DFT results

HISS + one-dimensional multiphonon theory with HSE06 coupling gives Co substituting for In in bixbyite In2O3 in Ia-3 (on In bonded to 6 O at 2.18 Å on average, magnetization 1 μB per cell at charge +1 and 2 μB per cell at charge 0, not the lowest-energy form at charge 0) (remark: a lower electronic state was found; the host also self-traps holes; such values missed their lab check badly, and real capture can be far faster) a σ_p (direct multiphonon, 300 K, q = 0) of 1.8e-15 cm². r2SCAN + one-dimensional multiphonon theory with HSE06 coupling gives a pair made of a vacancy on the Si sublattice and P substituting for Si in 4H-SiC (Si(h) and Si(k) sites, total magnetization 2 μ_B (q = -1) and 1 μ_B (q = -2)) (remark: from an extrapolated curve; other routes probably dominate; such values missed their lab check badly, and real capture can be far faster) a σ_p (direct multiphonon, 300 K, q = -2) of 9.4e-24 cm². r2SCAN + one-dimensional multiphonon theory with HSE06 coupling predicts that Ge on P's site in zinc-blende GaP in F-43m (net spin 1 μB at charge 0 and 0 μB at charge -1) (remark: depends on the cell's size; from an extrapolated curve; near or past the s-wave limit, so it only shows fast capture; such values missed their lab check badly, and real capture can be far faster) has a σ_p (direct multiphonon, 300 K, q = -1) of 2.6e-13 cm². HISS + one-dimensional multiphonon theory with HSE06 coupling predicts that Bi on La's site in hexagonal La2O3 in P-3m1 (net spin 0 μB at charge 0 and 1 μB at charge -1, in a metastable form at charge 0) (remark: one charge is never the lowest (negative U); from an extrapolated curve; other routes probably dominate; such values missed their lab check badly, and real capture can be far faster) has a direct NMP electron capture cross section, 300 K, charge state 0 of 2e-17 cm². HSE06 + one-dimensional multiphonon theory predicts that C substituting for Al in sapphire (Al2O3) (spin-polarized, total moment 1 μB at charge state 0 and 0 μB at charge state -1) (remark: it has rearranged away from the named sites; depends on where the coupling is taken; such values missed their lab check badly, and real capture can be far faster) has a direct NMP electron capture cross section, 300 K, charge state 0 of 2e-14 cm², a direct NMP electron capture cross section, 150 K, charge state 0 of 2.6e-14 cm², a direct NMP electron capture cross section, 450 K, charge state 0 of 1.7e-14 cm², a C_n (300 K, direct multiphonon capture, defect charge q = 0 before capture) of 3.7e-07 cm³/s and a local Arrhenius activation energy of the electron-capture cross-section σ_n at about 300 K, trap charge 0 before capture of -0.01 eV. HSE06 + one-dimensional multiphonon theory gives Hf on Y's site in cubic Y2O3 in Ia-3 (on the Y site with 6 O neighbours at a mean 2.28 Å, net spin 1 μB at charge 0 and 0 μB at charge -1, in a metastable form at charge -1) (remark: a lower electronic state was found; such values missed their lab check badly, and real capture can be far faster) a direct NMP electron capture cross section, 300 K, charge state 0 of 1.8e-16 cm², a direct NMP electron capture cross section, 150 K, charge state 0 of 7e-18 cm², a direct NMP electron capture cross section, 450 K, charge state 0 of 8e-16 cm², a C_n (300 K, direct multiphonon capture, defect charge q = 0 before capture) of 3e-09 cm³/s and a local Arrhenius activation energy of the electron-capture cross-section σ_n at about 300 K, trap charge 0 before capture of 0.11 eV. r2SCAN + one-dimensional multiphonon theory with HSE06 coupling predicts that a pair made of a vacancy on the N sublattice and Hf substituting for Si in beta-Si3N4 (on N bonded to 3 Si at 1.74 Å on average, magnetization 0 μB per cell at charge -1 and 1 μB per cell at charge -2, not the lowest-energy form at charge -1) (remark: depends on where the coupling is taken; such values missed their lab check badly, and real capture can be far faster) has a direct NMP electron capture cross section, 300 K, charge state -1 of 3.8e-18 cm². HISS + one-dimensional multiphonon theory with HSE06 coupling gives a pair made of Al on a lattice site and Al on a lattice site in α-Ge (spin-polarized, total moment 1 μB at charge state -1 and 0 μB at charge state -2) (remark: the pair isn't bound at some charges; such values missed their lab check badly, and real capture can be far faster) a direct NMP electron capture cross section, 300 K, charge state -1 of 2.2e-18 cm². DD-r2SCAN + one-dimensional multiphonon theory with HSE06 coupling predicts that a vacancy of O next to interstitial H in monoclinic HfO2 in P21/c (on the O site with 3 Hf neighbours at a mean 2.08 Å, net spin 1 μB at charge +2 and 0 μB at charge +1, in a metastable form at charge +1) (remark: one charge is never the lowest (negative U); the pair isn't bound at some charges; other routes probably dominate; such values missed their lab check badly, and real capture can be far faster) has a direct NMP electron capture cross section, 300 K, charge state +2 of 5.6e-18 cm². HSE06 + one-dimensional multiphonon theory gives a pair made of a vacancy on the O sublattice and Y substituting for Zr in HfZrO4 (hafnium zirconium oxide) in Pc (O site, 1 Hf + 2 Zr neighbours at a mean 2.11 Å, net moment 0 μB at charge +1 and 1 μB at charge 0) (remark: from an extrapolated curve; other routes probably dominate; such values missed their lab check badly, and real capture can be far faster) a direct NMP electron capture cross section, 300 K, charge state +1 of 6.9e-15 cm², a direct NMP electron capture cross section, 150 K, charge state +1 of 8.1e-15 cm², a direct NMP electron capture cross section, 450 K, charge state +1 of 6.6e-15 cm², a C_n (300 K, direct multiphonon capture, defect charge q = +1 before capture) of 6e-08 cm³/s and a local Arrhenius activation energy of the electron-capture cross-section σ_n at about 300 K, trap charge +1 before capture of 0.00 eV. HISS + one-dimensional multiphonon theory with HSE06 coupling gives vanadium substituting for Al in zinc-blende AlAs (spin-polarized, total moment 2 μB at charge state 0 and 3 μB at charge state -1) (remark: from an extrapolated curve; such values missed their lab check badly, and real capture can be far faster) a direct NMP electron capture cross section, 300 K, charge state 0 of 2.3e-18 cm². r2SCAN + one-dimensional multiphonon theory with HSE06 coupling gives a pair made of a Cu interstitial defect and B substituting for Si in alpha-quartz SiO2 (spin-polarized, total moment 1 μB at charge state -1 and 0 μB at charge state -2, not the lowest-energy structure but a metastable one at charge state -2) (remark: one charge is never the lowest (negative U); the repulsion is overstated; such values missed their lab check badly, and real capture can be far faster) a direct NMP electron capture cross section, 300 K, charge state -1 of 1e-18 cm². HISS + one-dimensional multiphonon theory with HSE06 coupling gives Mo substituting for Ti in tetragonal SrTiO3 (spin-polarized, total moment 0 μB at charge state +2 and 1 μB at charge state +1) (remark: the carrier changes its orbital on the way; depends on the cell's size; may include a distortion of the host itself; from an extrapolated curve; such values missed their lab check badly, and real capture can be far faster) a direct NMP electron capture cross section, 300 K, charge state +2 of 1.5e-14 cm². DD-r2SCAN + one-dimensional multiphonon theory with HSE06 coupling predicts that Cr substituting for Si in sinoite (Si2N2O) (spin-polarized, total moment 3 μB at charge state -1 and 4 μB at charge state -2) (remark: depends on where the coupling is taken; such values missed their lab check badly, and real capture can be far faster) has a direct NMP electron capture cross section, 300 K, charge state -1 of 4.1e-21 cm². r2SCAN + one-dimensional multiphonon theory with HSE06 coupling gives La substituting for Ca in alpha-CaF2 (spin-polarized, total moment 0 μB at charge state +1 and 1 μB at charge state 0) (remark: from an extrapolated curve; such values missed their lab check badly, and real capture can be far faster) a direct NMP electron capture cross section, 300 K, charge state +1 of 6.7e-15 cm². DD-r2SCAN + one-dimensional multiphonon theory with HSE06 coupling gives a pair made of Sn substituting for In and N substituting for O in InGaZnO4 (indium gallium zinc oxide) in P2/m (ordered cation sublattice, In site [6 O, avg. 2.19 Å] and O site [1 Ga + 3 In, avg. 2.15 Å], net moment 1 μB (charge +1) and 0 μB (charge 0)) (remark: the pair isn't bound at some charges; other routes probably dominate; such values missed their lab check badly, and real capture can be far faster) a direct NMP electron capture cross section, 300 K, charge state +1 of 3.8e-21 cm².